| formula | symmetry | system | functional | remark | result |
|---|---|---|---|---|---|
| WO3 (amorphous) | - | reaction W-O + H2O → W-OH + H-O of one molecule with one W-O bond, attack on W bonded to 6 O, cleaving one typical 1.94 Å bond to O that bridges 2 W at 121° | r²SCAN on r²SCAN+rVV10 geometries | not checked against measurements; a learned potential made the glass; other bonds change too; its cells are open ones, with large voids; the search is unsure in glasses with a metal | E(pre-reaction complex) − E(empty glass) − E(free molecule) -0.80 eV |
| (10-10) face of α-quartz SiO2 carrying 7.6 vicinal silanol groups per nm² | - | etch step (*O)3Si(OH) + H2O(g) → (*O)2Si(OH)2 + *OH (H2O breaking the Si-O back bond, with a neighbouring group of the surface as the proton's relay), simulation box with 1.31 nm² in-plane area | rev-vdW-DF2//r²SCAN+rVV10 | not checked against measurements | E_ads of the reactant (negative if bound) -0.61 eV; ΔE (separated reactants → product) 1.43 eV; net energy change from non-interacting reactants to product at the preferred site among those tested -0.05 eV |
| additional Zn atom in BPSG containing three B and two P atoms for every 14 Si atoms | - | Fermi level in the centre of the gap | PBEsol on r²SCAN geometries | not checked against measurements; the glass is a bond-switching model; no lower charge was tried | equilibrium charge state 0.00 e |
| an O vacancy near the interface of amorphous Al2O3 on monolayer MoS2 | - | 4.8 Å into the amorphous Al2O3 from interface 2, at a site bonded to 3 Al, Fermi level at the VBM of monolayer MoS2, against O2 molecules | HISS | one site in one model; not checked against measurements | E_form(q = +1) 3.79 eV; E_form(q = 0) 7.22 eV |
| encounter complex in the gas-phase protolytic reaction of RhCl(PF3)2 with H2O2 yielding Rh(OOH)(PF3)2 and HCl | - | calculated as a singlet | PBE0-D3(BJ)//ωB97X-D3(BJ) | not checked against measurements | enthalpy relative to the separated reactants at 298 K -97.3 kJ/mol |
| bare Mo(100) | - | recoil ejection of Mo from the surface, kick along the outward normal to the Mo atom, which has 9 Mo-Mo bonds to the surface and is outermost, 0.79 nm² cell at 0 K | RPBE on r²SCAN geometries | the same calculation in r2SCAN missed its lab check on differences between elements' cohesive energies | unrelaxed removal energy of neutral Mo (all atoms fixed) 6.24 eV |
| RuTi | Pm-3m, cubic | vacancy-assisted lithium migration, replacing titanium, with a titanium-site vacancy as its partner | r2SCAN | this method missed its lab check; may not be converged with the cell's size; an upper bound | activation energy of diffusion at a fixed vacancy concentration 3.03 eV |
| F-terminated wurtzite ZnO(10-10) with 11.9 F/nm² | - | ligand transfer F* + SiFCl3 → Cl* + SiF2Cl2, which hands Cl to a top Zn atom (originally bonded to 4 F and 1 O), periodic surface cell, 1.34 nm² in area | transition-state theory on r²SCAN+rVV10 | this method missed its lab check on barriers; the surface is metastable, as it has a lower form | log10 r (r in s⁻¹ per free site) from the gas phase at 1 Torr, 150 °C 1.0; log10 r (r in s⁻¹ per free site) from the gas phase at 1 Torr, 250 °C 1.0; log10 r (r in s⁻¹ per free site) from the gas phase at 1 Torr, 350 °C 1.0; log10(k/s⁻¹) from the adsorbed state at 150 °C 6.6; log10(k/s⁻¹) from the adsorbed state at 250 °C 7.6; log10(k/s⁻¹) from the adsorbed state at 350 °C 8.3 |
| sulfur diffusion along the (001) Σ5 twist boundary in fcc Cu | - | - | r2SCAN | this method missed its lab check | energy difference between substitutional S and the most stable state of S there 0.00 eV; excess energy of the S_Cu–V_Cu defect complex over the most favorable S state there 0.19 eV; energy difference between the S interstitial or interstitialcy and the most stable state of S there 0.20 eV |
| a shorted capacitor of wurtzite AlN (0001) between Nb(111) electrodes | - | 8 cation planes thick, bcc Nb strained to fit the film, abrupt single-domain model | TASK on r²SCAN+rVV10 geometries | not checked against measurements; an electrode reconstructed | through-thickness electric field in the film (positive along P, negative against it) 1.6 MV/cm |
| Ti2CN | I41/amd | Sc migration by the vacancy mechanism, an ordered alloy, on Ti's site, paired with a vacancy of Ti | PBEsol on r²SCAN geometries | the same calculation in r2SCAN missed its lab check; diffusion in real samples may be far faster | activation energy of diffusion with equilibrium vacancies, referenced to bulk Ti 10.65 eV |
| clean (001)-oriented C54 TiSi2 surface | - | surface Ti atom (bonded to 8 Si, and to F of the adsorbate; 0.1 Å above the adsorbate-free surface's top heavy atom; one of 2 alike) beside intact adsorbed TiF4, 0.64 nm⁻² coverage | r²SCAN+rVV10 | the thin slab distorts; the surface is metastable, as it has a lower form | min. Ti-Si bond distance 2.62 angstrom; largest bond length d(Ti–Si) 2.97 angstrom; Ti–F bond length to the adsorbate 1.96 angstrom |
| amorphous Ga-Zn oxide (Ga:Zn = 2:1) | - | hydroxyl's H at an O vacancy holding two H (charge +2) | HSE06 on r²SCAN geometries | such values missed their lab check, which had only other elements; a learned potential made the glass; some sites include a lasting rearrangement of the glass | absolute ²H quadrupole coupling constant C_Q, averaged over 8 sites 0.252 MHz; min abs(C_Q) for ²H over 8 sites 0.179 MHz; maximum magnitude of the ²H quadrupolar coupling constant C_Q over 8 sites 0.289 MHz; 1σ scatter of absolute ²H C_Q values over 8 sites 0.040 MHz |
| rhombohedral lanthanum aluminum oxide | - | vacancy–hafnium defect pair (V_O–Hf_Al), minimum-energy configuration at every charge state | DD-r²SCAN | rough, as the host's stress is far from linear; not checked against measurements | P_min (q = +1, EF at VBM), lowest principal value of the elastic dipole tensor Pij (P > 0 for expansion) 13.6 eV; middle eigenvalue of the elastic dipole tensor, charge state +1, EF at the valence band maximum (positive for lattice expansion) 17.5 eV; largest principal value of the elastic dipole tensor in charge state +1 with the Fermi level at the VBM (positive for lattice expansion) 18.1 eV |
| GeSe (amorphous) | - | reaction Ge-Se + NH3 → Ge-NH2 + H-Se of one molecule with one Ge-Se bond, cleavage of one 2.43 Å bond selected for a low-lying TS, attacked Ge coordinated to 2 Se and 2 Ge, departing Se to 2 Ge, bond angle 94° at that Se | r²SCAN+rVV10 | a learned potential made the glass; other bonds change too | ΔE_ZPE for the reaction (starting from the free gas and the empty glass) 0.01 eV |
| reaction Mo(N(CH3)2)4* → Mo(N(CH3)2)3* + N(CH3)2* on Mo/Si-terminated tetragonal MoSi2(110) | - | - | r²SCAN+rVV10//rev-vdW-DF2 | this method puts whole depositions too far uphill | energy of reaction with all species adsorbed separately -0.42 eV |